PBE+D3(BJ) predicts that CdHgZnS3 (P3m1) (-1% biaxial strain in the (0001) plane) has a volume of 23.1 Å³ per atom.